* PuMn2Si2 (space group I4/mmm): r2SCAN meta-GGA permittivity at 633 nm (ε1) 4.2, permittivity at 633 nm (ε2) 23